Calculated properties

Q: What does HSE06 hybrid DFT give for silver replacing silicon (AgSi) in α-quartz SiO$_2$ (most favourable atomic arrangement for each defect charge) (remark: depends on the cell's size; not checked against measurements)?
A: The pressure coefficient of the (0/-1) transition level relative to the valence band maximum is 91 meV/GPa and the d[E$_C$ − ε(0/-1)]/dP is 14 meV/GPa.